Computed values

Q: What does r²SCAN+rVV10 give for the Mo/o-Hf0.5Zr0.5O2/Mo stack in short circuit ((001)-oriented Pca2_1 film, (110)-oriented metal) (8 cation planes thick, ordered alloy, bcc Mo strained to fit the film, abrupt single-domain model, polarization counted from cubic fluorite, with Nb in place of the metal of the electrode's first plane at its top interface, polarized toward the top interface, planes counted from the interface that the polarization points away from) (remark: not checked against measurements)?
A: The layer-resolved out-of-plane cation–anion polar shift (cation layer 2) is 0.26 angstrom, the layer-resolved out-of-plane cation–anion polar shift (cation layer 3) is 0.27 angstrom, the layer-resolved out-of-plane cation–anion polar shift (cation layer 4) is 0.27 angstrom, the layer-resolved out-of-plane cation–anion polar shift (cation layer 5) is 0.28 angstrom, the layer-resolved out-of-plane cation–anion polar shift (cation layer 6) is 0.28 angstrom and the layer-resolved out-of-plane cation–anion polar shift (cation layer 7) is 0.28 angstrom.

Q: What does r²SCAN+rVV10 give for a shorted capacitor of polar (Pca21) Hf0.5Zr0.5O2 (001) between W(110) electrodes (8 cation planes thick, ordered alloy, bcc W strained to fit the film, abrupt single-domain model, polarization counted from cubic fluorite, with Ta in place of the metal of the electrode's first plane at its top interface, polarized toward the top interface, planes counted from the interface that the polarization points away from) (remark: not checked against measurements)?
A: The layer-resolved out-of-plane cation–anion polar shift (cation layer 2) is 0.27 angstrom, the layer-resolved out-of-plane cation–anion polar shift (cation layer 3) is 0.28 angstrom, the layer-resolved out-of-plane cation–anion polar shift (cation layer 4) is 0.28 angstrom, the layer-resolved out-of-plane cation–anion polar shift (cation layer 5) is 0.29 angstrom, the layer-resolved out-of-plane cation–anion polar shift (cation layer 6) is 0.29 angstrom and the layer-resolved out-of-plane cation–anion polar shift (cation layer 7) is 0.29 angstrom.

Task: estimate the r²SCAN+rVV10 result for a shorted capacitor of polar (Pca21) Hf0.5Zr0.5O2 (001) between O-ended IrO2(100) electrodes (8 cation planes thick, ordered alloy, rutile IrO2 strained to fit the film, abrupt single-domain model, polarization counted from cubic fluorite, with 1/2 N added for each outermost cation at its top interface, polarized away from the top interface, planes counted from the interface that the polarization points away from) (remark: not checked against measurements; an electrode reconstructed).
Answer: layer-resolved out-of-plane cation–anion polar shift (cation layer 2) 0.17 angstrom, layer-resolved out-of-plane cation–anion polar shift (cation layer 3) 0.22 angstrom, layer-resolved out-of-plane cation–anion polar shift (cation layer 4) 0.22 angstrom, layer-resolved out-of-plane cation–anion polar shift (cation layer 5) 0.22 angstrom, layer-resolved out-of-plane cation–anion polar shift (cation layer 6) 0.21 angstrom and layer-resolved out-of-plane cation–anion polar shift (cation layer 7) 0.20 angstrom

Q: What does r²SCAN+rVV10 give for a shorted capacitor of polar (Pca21) ZrO2 (001) between Mo(110) electrodes (8 cation planes thick, bcc Mo strained to fit the film, abrupt single-domain model, polarization counted from cubic fluorite, with 1/2 F added for each outermost cation at its top interface, polarized away from the top interface, planes counted from the interface that the polarization points away from) (remark: not checked against measurements)?
A: The layer-resolved out-of-plane cation–anion polar shift (cation layer 2) is 0.27 angstrom, the layer-resolved out-of-plane cation–anion polar shift (cation layer 3) is 0.28 angstrom, the layer-resolved out-of-plane cation–anion polar shift (cation layer 4) is 0.28 angstrom, the layer-resolved out-of-plane cation–anion polar shift (cation layer 5) is 0.29 angstrom, the layer-resolved out-of-plane cation–anion polar shift (cation layer 6) is 0.29 angstrom and the layer-resolved out-of-plane cation–anion polar shift (cation layer 7) is 0.29 angstrom.

Q: What does r²SCAN+rVV10 give for a shorted capacitor of polar (Pca21) Hf0.5Zr0.5O2 (001) on Ti-ended TiN(111) and under Nb-ended NbN(111) (8 cation planes thick, ordered alloy, rock-salt TiN and rock-salt NbN strained to fit the film, abrupt single-domain model, polarization counted from cubic fluorite, polarized toward the top interface, planes counted from the interface that the polarization points away from) (remark: not checked against measurements; an electrode reconstructed)?
A: The layer-resolved out-of-plane cation–anion polar shift (cation layer 2) is 0.25 angstrom, the layer-resolved out-of-plane cation–anion polar shift (cation layer 3) is 0.26 angstrom, the layer-resolved out-of-plane cation–anion polar shift (cation layer 4) is 0.26 angstrom, the layer-resolved out-of-plane cation–anion polar shift (cation layer 5) is 0.27 angstrom, the layer-resolved out-of-plane cation–anion polar shift (cation layer 6) is 0.26 angstrom and the layer-resolved out-of-plane cation–anion polar shift (cation layer 7) is 0.25 angstrom.

Task: estimate the r²SCAN+rVV10 result for the W/o-HfO2/W stack in short circuit ((001)-oriented Pca2_1 film, (110)-oriented metal) (8 cation planes thick, bcc W strained to fit the film, abrupt single-domain model, polarization counted from cubic fluorite, with 1/2 O removed for each outermost cation at its top interface, polarized away from the top interface, planes counted from the interface that the polarization points away from) (remark: not checked against measurements).
Answer: layer-resolved out-of-plane cation–anion polar shift (cation layer 2) 0.29 angstrom, layer-resolved out-of-plane cation–anion polar shift (cation layer 3) 0.30 angstrom, layer-resolved out-of-plane cation–anion polar shift (cation layer 4) 0.31 angstrom, layer-resolved out-of-plane cation–anion polar shift (cation layer 5) 0.31 angstrom, layer-resolved out-of-plane cation–anion polar shift (cation layer 6) 0.31 angstrom and layer-resolved out-of-plane cation–anion polar shift (cation layer 7) 0.31 angstrom